Q: What does HSE06 give for Ba2La3Ti3NbO15 (P3c1)?
A: The computed least direct gap is 4.34 eV and the computed band gap with spin-orbit coupling is 4.33 eV.

Task: estimate the r2SCAN result for CaZrNi2 (P4/mmm).
Answer: plasma frequency 4.34 eV, rms Fermi velocity 4.58 ×10⁵ m/s, resistivity times mean free path 12.6 ×10⁻¹⁶ Ω m², lowest plasma frequency 3.49 eV, highest plasma frequency 4.71 eV and resistivity times mean free path along best axis 11.3 ×10⁻¹⁶ Ω m²

Q: What does r2SCAN give for La4Au3Sn (Pmm2)?
A: The nearest neighbours (Au–Au) is 3.06 Å, the nearest neighbours (Au–Sn) is 3.09 Å and the nearest neighbours (La–Au) is 3.15 Å.

Q: What does r2SCAN give for Ca3AgIn (Cmcm)?
A: The nearest neighbours (Ca–In) is 3.21 Å and the nearest neighbours (Ca–Ag) is 3.23 Å.

Task: estimate the r2SCAN result for YRuIn5 (P4/mmm).
Answer: interband ε2 (0.5 eV) 54, interband ε2 (0.75 eV) 29, interband ε2 (1 eV) 25, interband ε2 (1.25 eV) 26, interband ε2 (1.5 eV) 22 and interband ε2 (2 eV) 20

Q: What does r2SCAN give for LaMgPd4Sb2 (R-3m)?
A: The electrons per atom (filled shells, Sb 5s) is 1.5, the band centre from the Fermi level (filled shells, Sb 5s) is -10.12 eV, the electrons per atom (filled shells, Sb 5p) is 3.6 and the band centre from the Fermi level (filled shells, Sb 5p) is -3.61 eV.

Task: estimate the r2SCAN result for Rh3InPbS2 (R-3m).
Answer: bulk modulus 105 GPa

Q: What does r2SCAN+U give for Cs2NaMoF6 (Fm-3m)?
A: The energy above hull is 0.0 meV/atom and the density is 4.78 g/cm³.